DFT results

## La2O2(SeO4) (space group C2/c), (310) surface, against: GaN
HSE06, as a correction to r2SCAN results
ionisation potential at the HSE06 level: 7.55 eV
electron affinity χ calculated with HSE06: 2.08 eV

## Mn$_{2}$Pt$_{5}$Cd$_{3}$ (space group P4/mmm)
r2SCAN meta-GGA results
average volume per atom: 16.1 Å³ per atom

## GaVO$_{4}$ (space group I-4)
r2SCAN meta-GGA results
calculated band gap: 3.78 eV

## Ti$_{3}$H$_{5}$O (space group P-3m1), (0001) slab
r2SCAN meta-GGA results
vacuum work function: 4.79 eV

## BiS$_{2}$ (space group Cmc2$_{1}$)
r2SCAN+rVV10 results
E$_{form}$: -0.36 eV per atom

## Mg$_{5}$Rh$_{2}$Pt$_{4}$Sn (space group P4/mmm)
GGA-PBEsol results
shear modulus μ: 63 GPa
modulus of elasticity: 164 GPa

## AgCuReCl$_{6}$ (space group R-3)
r2SCAN+rVV10 results
shear modulus μ: 10 GPa
modulus of elasticity: 26 GPa

## Cd$_{31}$Te$_{32}$ (space group P-43m), spin-restricted
r2SCAN meta-GGA results
average volume per atom: 35.3 Å³ per atom

## BaAc3Cu2N4 (space group Amm2)
r2SCAN meta-GGA results
density: 8.45 g/cm³
energy above the convex hull of competing phases: 25 meV per atom
cohesive energy: 4.85 eV per atom
DOS(E$_{F}$): 0.19 per eV per atom

## WO3 (space group I-42d)
r2SCAN meta-GGA results
net magnetic moment μ: 0.00 Bohr magnetons per atom

## Mo13N18 (space group P-62m)
r2SCAN meta-GGA results
calculated band gap: 0.00 eV

## PdAlIrSiTe$_{2}$ (space group P2$_{1}$/c)
r2SCAN+rVV10 results
density: 8.45 g/cm³
cohesive energy: 4.75 eV per atom

## LuTh$_{2}$GeSi$_{4}$ (space group Amm2)
HSE06 hybrid DFT results
average volume per atom: 21.0 Å³ per atom

## Ca$_{15}$Al$_{4}$Sb$_{6}$Te$_{12}$ (space group C2/m)
r2SCAN+rVV10 results
E$_{form}$: -1.45 eV per atom

## NaY2Al3Hf2O12 (space group I41/acd)
r2SCAN meta-GGA results
bulk elastic modulus: 151 GPa

## AcZr2N3 (space group Immm)
r2SCAN meta-GGA results
average volume per atom: 15.2 Å³ per atom